DFT results

BaCd4La (F-43m), on the lattice of BaMg4La / r²SCAN / mean nearest-neighbour distance: 3.362 Å / avg. NN distance at the Cd site (6 neighbors): 3.201 Å
V4PdZn (P4/mmm), on the lattice of V4NiZn / r²SCAN / mean nearest-neighbour distance: 2.510 Å / avg. NN distance at the Pd site (12 neighbors): 2.627 Å
SnSi₆C (Pm, #6), (100) in-plane biaxial strain of -2.25%, no out-of-plane cell relaxation / r²SCAN / mean nearest-neighbour distance: 2.136 Å / distance from tin to the closest atom in its first coordination shell: 2.525 Å / d_max from Sn to its first coordination shell: 2.565 Å
Sc3Sb2 (R-3m), on the lattice of Sc3Bi2 / r²SCAN / mean nearest-neighbour distance: 2.924 Å / average distance from the Sb site to its first coordination shell: 3.105 Å
H (hydrogen) (Pa-3, #205) / HSE06+D3 / mean nearest-neighbour distance: 0.745 Å / distance from hydrogen to the closest atom in its first coordination shell: 0.745 Å / d_max from H to its first coordination shell: 0.745 Å
Rb₂I₂BrCl (Cm, #8), under +2.25% shear between [001] and [010] / r²SCAN / mean nearest-neighbour distance: 3.079 Å / distance from rubidium to the closest atom in its first coordination shell: 3.323 Å / d_max from Rb to its first coordination shell: 3.886 Å
RbNaS (P4/nmm), on the lattice of CsNaS / HSE06 / mean nearest-neighbour distance: 3.109 Å / avg. NN distance at the Rb site (9 neighbors): 3.612 Å
ZrTiSe4 (P2/m), +3% biaxial strain in the (100) plane, other dimensions held / rVV10 / mean nearest-neighbour distance: 2.651 Å / distance from zirconium to the closest atom in its first coordination shell: 2.730 Å / d_max from Zr to its first coordination shell: 2.734 Å
Pb₂GeSSe₂ (Imm2, #44), lattice parameters set to Pb₂SnSSe₂ values / r²SCAN / mean nearest-neighbour distance: 2.816 Å / avg. NN distance at the Ge site (6 neighbors): 2.962 Å
PtTiTe₃S (P3m1, #156), lattice parameters set to PtPdTe₃S values / rVV10 / mean nearest-neighbour distance: 2.669 Å / avg. NN distance at the Ti site (6 neighbors): 2.693 Å
Ag2TlPO4 (I-42m), on the lattice of Na2TlPO4 / HSE06 / mean nearest-neighbour distance: 1.904 Å / avg. NN distance at the Ag site (4 neighbors): 2.334 Å
CsRbIn2I6 (Cm), on the lattice of CsRbIn2Br6 / PBEsol / mean nearest-neighbour distance: 2.922 Å / average distance from the I site to its first coordination shell: 2.770 Å